Mg$_5$Pd$_2$Zn$_5$ in Immm, orthorhombic; r2SCAN meta-GGA; reflectivity at 450 nm 69 %; reflectivity at 550 nm 68 %; reflectivity at 633 nm 73 %; reflectivity at 650 nm 73 %